Simulation summary

formula, symmetry, theory, remark, heat of formation [eV per atom]
Gd3AsO7, "C222_1, No. 20", MACE-MPA-0 (machine-learned potential), -, -3.0
MgTiFe4, "F-43m, No. 216", DFT (PBEsol), doubtful, -0.2
Mo3WS8, Imm2, r2SCAN-L, doubtful: it includes the strain energy of another functional's geometry, -1.0
Lu2ScInN, P4/mmm, PET-OMat-S (machine-learned potential), -, -1.1